Calculated properties

orthorhombic SnSi5Ge6 (C222); DFT-r2SCAN; average electron effective mass: 0.28 m₀
tetragonal WTa5Ti2 (P-4m2); DFT-r2SCAN; density: 13.92 g/cc; mean nearest-neighbour (NN) spacing: 2.678 angstrom; a-axis length: 5.214 angstrom; c: 5.197 angstrom; mean bond length between the Ti site and its 12 nearest neighbours: 2.912 angstrom